Simulation summary

At the HSE level, HgZnSe₂(101̄0) surface (P6₃mc) (3.6 Å film) shows a theoretical band gap of 1.87 eV.

At the GGA-PBEsol level, Ta₃CN₂(010) surface (Ama2) (13.6 Å film) shows a theoretical band gap of 0.00 eV.

According to r²SCAN, Li₃TlSe₃ (Pm3̄m) has a theoretical band gap of 0.00 eV.

According to HSE, ZrTiN₂Cl₂ (Pmm2) has a theoretical band gap of 2.06 eV.